Crystal & Symmetry & Case & Method & Remark & Result \\
\hline
wurtzite AlN & P63mc & B on Al's site next to interstitial H, net spin 1 μB at charge 0 and 0 μB at charge -1, in a metastable form at charge -1 & HSE06 & one charge is never the lowest (negative U); such barriers missed their lab check, and real ones can be far lower & classical electron trapping barrier from configuration-coordinate potential energy curves, defect charge 0 before capture 0.04 eV; Marcus barrier for conduction-band electron capture by the 0 charge state 0.05 eV \\
3C-SiC & - & Sc-on-Si substitution ($\mathrm{Sc_{Si}}$), net spin 0 μB at charge +1 and 1 μB at charge 0 & DD-r2SCAN & the spin is unsure; may be a broken-symmetry spin state; from an extrapolated curve; such barriers missed their lab check, and real ones can be far lower & hole capture barrier E$_{b}$ (classical, CCD, initial charge state q = 0) 0.03 eV; ΔE$_{b}$ for h⁺ capture (Marcus), initial charge state 0 0.03 eV \\
β-Ga2O3 & C2/m & vacancy of Ga next to interstitial H, on the Ga site with 4 O neighbours at a mean 1.84 Å, net spin 1 μB at charge +1 and 2 μB at charge 0, in a metastable form at charge +1 & HSE06 & may be a broken-symmetry spin state; one charge is never the lowest (negative U); the spin is unsure; the carrier's state changes on the way, so the curve is extrapolated; from an extrapolated curve; such barriers missed their lab check, and real ones can be far lower & classical electron trapping barrier from configuration-coordinate potential energy curves, defect charge +1 before capture 1.04 eV \\
bixbyite In2O3 & Ia-3 & Rh on In's site, on the In site with 6 O neighbours at a mean 2.18 Å, net spin 1 μB at charge +1 and 0 μB at charge 0 & DD-r2SCAN & such barriers missed their lab check, and real ones can be far lower & classical electron trapping barrier from configuration-coordinate potential energy curves, defect charge +1 before capture 0.31 eV; Marcus barrier for conduction-band electron capture by the +1 charge state 0.33 eV \\
monoclinic HfO$_{2}$ & - & oxygen–hafnium divacancy ($\mathrm{Va_{O}}$–$\mathrm{Va_{Hf}}$), on the O site with 3 Hf neighbours at a mean 2.08 Å, net spin 0 μB at charge -2 and 1 μB at charge -3, in a metastable form at charge -3 & DD-r2SCAN & from an extrapolated curve; such barriers missed their lab check, and real ones can be far lower & classical electron trapping barrier from configuration-coordinate potential energy curves, defect charge -2 before capture 0.05 eV; Marcus barrier for conduction-band electron capture by the -2 charge state 0.05 eV \\
wurtzite ZnO & P6$_{3}$mc, no. 186 & P-on-O substitution ($\mathrm{P_{O}}$), net spin 0 μB at charge +3 and 1 μB at charge +2, in a metastable form at charge +3 & DD-r2SCAN & the same atoms are lower as another defect; a lower electronic state was found; it has rearranged away from the named sites; one charge is never the lowest (negative U); one vibration describes it poorly; from an extrapolated curve; such barriers missed their lab check, and real ones can be far lower & classical electron trapping barrier from configuration-coordinate potential energy curves, defect charge +3 before capture 0.42 eV; Marcus barrier for conduction-band electron capture by the +3 charge state 0.15 eV; ΔE$_{b}$ for h⁺ capture (Marcus), initial charge state +2 0.00 eV \\
ZrHfO$_{4}$ & Pc, no. 7 & Au-on-Hf substitution ($\mathrm{Au_{Hf}}$), net spin 0 μB at charge +1 and 1 μB at charge 0 & r2SCAN & the host also self-traps holes; such barriers missed their lab check, and real ones can be far lower & hole capture barrier E$_{b}$ (classical, CCD, initial charge state q = 0) 0.04 eV; ΔE$_{b}$ for h⁺ capture (Marcus), initial charge state 0 0.06 eV \\
monoclinic ZrO$_{2}$ & - & N-on-O substitution ($\mathrm{N_{O}}$), on the O site with 3 Zr neighbours at a mean 2.09 Å, net spin 0 μB at charge +3 and 1 μB at charge +2, in a metastable form at charge +2 & DD-r2SCAN & one charge is never the lowest (negative U); the spin is unsure; a lower electronic state was found; the carrier changes its orbital on the way; one vibration describes it poorly; from an extrapolated curve; such barriers missed their lab check, and real ones can be far lower & classical electron trapping barrier from configuration-coordinate potential energy curves, defect charge +3 before capture 0.00 eV \\
α-quartz SiO2 & P3221 & N on O's site next to interstitial Li, net spin 1 μB at charge -1 and 0 μB at charge -2, in a metastable form at charge -1 & r2SCAN & one charge is never the lowest (negative U); the pair isn't bound at some charges; one vibration describes it poorly; such barriers missed their lab check, and real ones can be far lower & classical electron trapping barrier from configuration-coordinate potential energy curves, defect charge -1 before capture 1.65 eV \\
diamond cubic Si & - & complex of a substitutional Pt impurity and a substitutional In impurity ($\mathrm{Pt_{Si}}$–$\mathrm{In_{Si}}$), net spin 0 μB at charge +1 and 1 μB at charge 0 & HSE06 & the carrier changes its orbital on the way; from an extrapolated curve; such barriers missed their lab check, and real ones can be far lower & classical electron trapping barrier from configuration-coordinate potential energy curves, defect charge +1 before capture 0.69 eV \\
monoclinic ZnGaInO$_{4}$ & P2/m, no. 10 & complex of interstitial F and an Al-on-Ga substitution ($\mathrm{F_{i}}$–$\mathrm{Al_{Ga}}$), with its cations ordered, net spin 1 μB at charge 0 and 0 μB at charge -1 & HSE06 & the carrier changes its orbital on the way; such barriers missed their lab check, and real ones can be far lower & classical electron trapping barrier from configuration-coordinate potential energy curves, defect charge 0 before capture 0.04 eV; Marcus barrier for conduction-band electron capture by the 0 charge state 0.13 eV; ΔE$_{b}$ for h⁺ capture (Marcus), initial charge state -1 0.01 eV \\
anatase TiO$_{2}$ & I4$_{1}$/amd, no. 141 & Bi-on-Ti substitution ($\mathrm{Bi_{Ti}}$), net spin 0 μB at charge +1 and 1 μB at charge 0 & HISS & one charge is never the lowest (negative U); the host also self-traps holes; such barriers missed their lab check, and real ones can be far lower & hole capture barrier E$_{b}$ (classical, CCD, initial charge state q = 0) 1.47 eV; ΔE$_{b}$ for h⁺ capture (Marcus), initial charge state 0 1.35 eV \\
bixbyite Sc$_{2}$O$_{3}$ & - & Mg-on-Sc substitution ($\mathrm{Mg_{Sc}}$), on the Sc site with 6 O neighbours at a mean 2.12 Å, net spin 1 μB at charge 0 and 0 μB at charge -1, in a metastable form at charge -1 & HSE06 & the same atoms are lower as another defect; such barriers missed their lab check, and real ones can be far lower & classical electron trapping barrier from configuration-coordinate potential energy curves, defect charge 0 before capture 2.37 eV \\
Si2N2O & Cmc21 & O on N's site, net spin 1 μB at charge -2 and 0 μB at charge -3 & r2SCAN & one charge is never the lowest (negative U); one vibration describes it poorly; such barriers missed their lab check, and real ones can be far lower & classical electron trapping barrier from configuration-coordinate potential energy curves, defect charge -2 before capture 0.36 eV; Marcus barrier for conduction-band electron capture by the -2 charge state 0.24 eV; ΔE$_{b}$ for h⁺ capture (Marcus), initial charge state -3 2.41 eV \\
cubic BAs & F-43m & Cr on B's site, net spin 2 μB at charge +1 and 3 μB at charge 0 & HSE06 & may be a broken-symmetry spin state; from an extrapolated curve; such barriers missed their lab check, and real ones can be far lower & hole capture barrier E$_{b}$ (classical, CCD, initial charge state q = 0) 0.02 eV \\
alpha-Al2O3 & R-3c & Ta on Al's site, net spin 1 μB at charge -3 and 0 μB at charge -4, in a metastable form at charge -4 & r2SCAN & one charge is never the lowest (negative U); one charge would lose its carrier to a band; such barriers missed their lab check, and real ones can be far lower & classical electron trapping barrier from configuration-coordinate potential energy curves, defect charge -3 before capture 0.43 eV; Marcus barrier for conduction-band electron capture by the -3 charge state 0.42 eV \\
wurtzite GaN & - & complex of an In-on-Ga substitution and a Fe-on-Ga substitution ($\mathrm{In_{Ga}}$–$\mathrm{Fe_{Ga}}$), net spin 4 μB at charge +1 and 5 μB at charge 0 & HSE06 & such barriers missed their lab check, and real ones can be far lower & classical electron trapping barrier from configuration-coordinate potential energy curves, defect charge +1 before capture 2.46 eV \\
tetragonal rutile SnO$_{2}$ & - & Ca-on-Sn substitution ($\mathrm{Ca_{Sn}}$), net spin 2 μB at charge +2 and 3 μB at charge +1, in a metastable form at charge +2 & DD-r2SCAN & may be a broken-symmetry spin state; the spin is unsure; the carrier's state changes on the way, so the curve is extrapolated; from an extrapolated curve; such barriers missed their lab check, and real ones can be far lower & classical electron trapping barrier from configuration-coordinate potential energy curves, defect charge +2 before capture 0.74 eV; Marcus barrier for conduction-band electron capture by the +2 charge state 0.86 eV \\
argutite (GeO$_{2}$) & - & Hg-on-Ge substitution ($\mathrm{Hg_{Ge}}$), net spin 1 μB at charge -1 and 0 μB at charge -2 & DD-r2SCAN & from an extrapolated curve; such barriers missed their lab check, and real ones can be far lower & hole capture barrier E$_{b}$ (classical, CCD, initial charge state q = -2) 1.10 eV \\
zinc-blende GaAs & F-43m & Si on As's site next to a vacancy of As, net spin 1 μB at charge +1 and 0 μB at charge 0 & DD-r2SCAN & one charge is never the lowest (negative U); one vibration describes it poorly; from an extrapolated curve; such barriers missed their lab check, and real ones can be far lower & hole capture barrier E$_{b}$ (classical, CCD, initial charge state q = 0) 0.14 eV; ΔE$_{b}$ for h⁺ capture (Marcus), initial charge state 0 0.10 eV \\
rhombohedral perovskite AlLaO$_{3}$ & - & Co-on-Al substitution ($\mathrm{Co_{Al}}$), net spin 1 μB at charge +1 and 0 μB at charge 0 & HISS & such barriers missed their lab check, and real ones can be far lower & hole capture barrier E$_{b}$ (classical, CCD, initial charge state q = 0) 0.02 eV; ΔE$_{b}$ for h⁺ capture (Marcus), initial charge state 0 0.02 eV \\
β-Si3N4 & P63/m & B on Si's site next to C on Si's site, net spin 1 μB at charge 0 and 0 μB at charge -1, in a metastable form at charge -1 & HSE06 & the pair isn't bound at some charges; from an extrapolated curve; such barriers missed their lab check, and real ones can be far lower & hole capture barrier E$_{b}$ (classical, CCD, initial charge state q = -1) 0.20 eV \\